RhAl (space group Pm-3m), antisite disorder, long-range order parameter 0.75, where 1 is ordered and 0 random by DFT (PBEsol) => RMS atomic displacement from lattice sites 0.20 angstrom, largest principal strain against the perfect crystal at equal volume (in any cell, uncertain by up to 2 points) 2.0 %
hexagonal titanium (Ti) (space group P6$_3$/mmc, hexagonal), oxygen atoms inserted at random interstitial positions, 6.2 for every 100 atomic sites of the perfect crystal by DFT (PBEsol) => RMS atomic displacement from lattice sites 0.03 angstrom, largest principal strain against the perfect crystal at equal volume (in any cell, uncertain by up to 2 points) 0.2 %, mean number of titanium neighbours around an interstitial 6
trigonal ditantalum nitride (Ta$_2$N) (space group P$\bar{3}$m1, trigonal), random distribution of tantalum vacancies, concentration 18% on the tantalum sublattice, 12.1 per 100 sites overall by DFT (PBEsol) => RMS atomic displacement from lattice sites 0.15 angstrom, largest principal strain against the perfect crystal at equal volume (in any cell, uncertain by up to 2 points) 1.6 %
cubic molybdenum (Mo) (space group Im$\bar{3}$m, cubic), Al randomly substituted for Mo, 3.0 for every 100 atomic sites of the perfect crystal by DFT (PBEsol) => RMS atomic displacement from lattice sites 0.02 angstrom, largest principal strain against the perfect crystal at equal volume (in any cell, uncertain by up to 2 points) 0.1 %
tetragonal titanium trialuminide (Al$_3$Ti) (space group I4/mmm, tetragonal), chemical (antisite) disorder, D0₂₂ structure, long-range order parameter S = 0.89, with 1 for perfect order and 0 for a random alloy by DFT (PBEsol) => RMS atomic displacement from lattice sites 0.04 angstrom, largest principal strain against the perfect crystal at equal volume (in any cell, uncertain by up to 2 points) 1.4 %
TiN (space group Fm-3m), randomly placed C atoms on N sites, 5.8 per 100 lattice sites, or 12% of the N sites by DFT (PBEsol) => RMS atomic displacement from lattice sites 0.01 angstrom, largest principal strain against the perfect crystal at equal volume (in any cell, uncertain by up to 2 points) 0.2 %
cubic nickel disilicide (NiSi$_2$) (space group Fm$\bar{3}$m, cubic), random distribution of silicon vacancies, concentration 18% on the silicon sublattice, 12.1 per 100 sites overall by DFT (PBEsol) (remark: not fully relaxed) => RMS atomic displacement from lattice sites 0.24 angstrom, largest principal strain against the perfect crystal at equal volume (in any cell, uncertain by up to 2 points) 1.6 %
cubic aluminum (Al) (space group Fm$\bar{3}$m, cubic), hydrogen atoms inserted at random interstitial positions, 2.9 for every 100 atomic sites of the perfect crystal by DFT (PBEsol) => RMS atomic displacement from lattice sites 0.05 angstrom, largest principal strain against the perfect crystal at equal volume (in any cell, uncertain by up to 2 points) 0.2 %, mean number of aluminum neighbours around an interstitial 4